r2SCAN+rVV10 gives Ba4SbTe2 in I4_1/amd a bulk resistivity times mean free path along the axis where the product is largest of 235 ×10⁻¹⁶ Ω m² and a spin polarization of the current of 46 %.